Simulation summary

Formula	Symmetry	Case	Method	Density of states within about 0.2 eV of the Fermi level [states/eV per atom]	Spin polarisation near the Fermi level [%]	Largest spin moment on one atom [μB]
Ni₂Pd	P6₃/mmc	-	PBE	2.035	-77.65	0.792
vanadium(III) oxybromide	-	ultrathin sheet, +4% uniaxial strain along the shortest lattice vector, other dimensions fixed	PBEsol	0.769	100	1.845